{"formula": "Hf3Si(111) surface", "sg": "Pm-3m", "case": "9.7 Å film", "xc": "HSE", "work function [eV]": 4.14}